HSE06 hybrid DFT gives an N vacancy with added 2 H near the interface of Si3N4 on the polar faces of GaN (1.5 Å into the amorphous Si3N4 from interface 1, the Ga face, (0001), of GaN against Si3N4) (remark: one site in one model; one charge is only metastable; the glass itself may hold the carrier; the passivant doesn't stay bonded at the defect; the defect moves or rebonds away from this site; this method missed its lab check) a (+2/+1) charge transition level above the VBM of GaN of 0.35 eV. HISS gives (V_N + H) near the interface of GaN(0001) with overlying Al2SiO5 (0.8 Å deep in GaN, interface 2, N-face (000-1) GaN/Al2SiO5) (remark: one site in one model; one charge is only metastable; the glass itself may hold the carrier; its depth differs with its charge; the same calculation in HSE06 missed its lab check) a (-1/-2) charge transition level above the VBM of GaN of 4.62 eV. HISS gives a V_N–2H complex near the Al2O3/GaN(0001) interface (6.2 Å deep in GaN, interface 2, N-face (000-1) GaN/Al2O3) (remark: one site in one model; the passivant doesn't stay bonded at the defect; the same calculation in HSE06 missed its lab check) a (+3/+1) charge transition level above the VBM of GaN of 1.19 eV. HSE06 hybrid DFT predicts that Mg_Ga near the SiO2/GaN polar-face interfaces (3.5 Å deep in GaN, interface 1, Ga-face (0001) GaN/SiO2) (remark: one site in one model; one charge is only metastable; this method missed its lab check) has a (0/-1) charge transition level above the VBM of GaN of -0.09 eV.